Calculated properties

clean (110) surface of tungsten, tetrakis(dimethylamido)zirconium adsorbed on a full inhibitor layer of aniline (bound by aniline → C6H6N* + ½ H2; 2.0 per nm²), less one molecule per cell,, simulation cell cross-section 1.48 nm² by optB88-vdW//r2SCAN+rVV10 (remark: not checked against measurements) => molecular adsorption energy (negative if bound) -2.35 eV
clean (100) surface of copper, butanethiol adsorbed, simulation cell cross-section 1.01 nm² by RPBE//r2SCAN+rVV10 (remark: not checked against measurements) => molecular adsorption energy (negative if bound) 0.11 eV
bare TiN(100), tricarbonyl(cycloheptatriene)molybdenum adsorbed on a full inhibitor layer of butanal (bound by butanal → C4H7O* + ½ H2; 5.6 per nm²), 1.78 nm² cell by r2SCAN+rVV10 (remark: not checked against measurements; its electronic state is in doubt) => molecular adsorption energy (negative if bound) -0.61 eV
OH-terminated amorphous Al$_{2}$O$_{3}$ (7.2 OH nm⁻²), MoCl5 adsorbed on a full inhibitor layer of 1,3-diisopropylimidazol-2-ylidene (bound by IiPr → IiPr*; 0.9 per nm²), simulation cell cross-section 1.11 nm² by HSE06-D3(BJ)//r2SCAN+rVV10 (remark: not checked against measurements; one patch of a glass that a learned potential made; the slab has a lower form) => molecular adsorption energy (negative if bound) -2.18 eV
amorphous Si3N4 with 4.3 NH2 and 4.3 NH per nm², ZrCl4 adsorbed, 1.16 nm² cell by optB88-vdW//r2SCAN+rVV10 (remark: not checked against measurements; one patch of a glass that a learned potential made; the slab has a lower form) => molecular adsorption energy (negative if bound) -2.04 eV
clean (0001) surface of ruthenium, tetrakis(dimethylamido)hafnium adsorbed on a full inhibitor layer of (dimethylamino)trimethylsilane (bound by SiMe3(NMe2) → SiC5H14N* + ½ H2; 1.9 per nm²), less one molecule per cell,, simulation cell cross-section 1.57 nm² by r2SCAN+rVV10 (remark: not checked against measurements) => molecular adsorption energy (negative if bound) -2.22 eV
amorphous SiO2 with 4.1 OH per nm², MoOCl4 adsorbed on a full inhibitor layer of (dimethylamino)trimethylsilane (bound by SiMe3(NMe2) + H* → SiC3H9* + C2H7N; 2.8 per nm²), less one molecule per cell,, 1.45 nm² cell by rev-vdW-DF2//r2SCAN+rVV10 (remark: not checked against measurements; one patch of a glass that a learned potential made; the slab has a lower form) => molecular adsorption energy (negative if bound) -0.54 eV
amorphous HfO2 with 6.7 OH per nm², thiophene adsorbed, 1.19 nm² cell by r2SCAN+rVV10 (remark: not checked against measurements; one patch of a glass that a learned potential made) => molecular adsorption energy (negative if bound) -0.78 eV
OH-terminated amorphous Ta$_{2}$O$_{5}$ (4.7 OH nm⁻²), MoO2Cl2 adsorbed on a full inhibitor layer of bis(dimethylamino)dimethylsilane (bound by SiMe2(NMe2)2 + H* → SiC4H12N* + C2H7N; 3.1 per nm²), less one molecule per cell,, simulation cell cross-section 1.27 nm² by HSE06-D3(BJ)//r2SCAN+rVV10 (remark: not checked against measurements; a better pose may have been missed; one patch of a glass that a learned potential made; the slab has a lower form) => molecular adsorption energy (negative if bound) -0.57 eV
amorphous TiO2 with 4.1 OH per nm², MoO2Cl2 adsorbed on a full inhibitor layer of butylphosphonic acid (bound by BuPO3H2 + OH* → PC4H10O3* + H2O; 3.4 per nm²), 1.46 nm² cell by r2SCAN+rVV10 (remark: not checked against measurements; one patch of a glass that a learned potential made) => molecular adsorption energy (negative if bound) -0.72 eV
clean (110) surface of molybdenum, MoOCl4 adsorbed on a full inhibitor layer of pyridine (bound by pyridine → C5H4N* + ½ H2; 4.6 per nm²), simulation cell cross-section 1.54 nm² by optB88-vdW//r2SCAN+rVV10 (remark: not checked against measurements; the adsorbed precursor is ionized, so this holds only at about one per cell) => molecular adsorption energy (negative if bound) -2.68 eV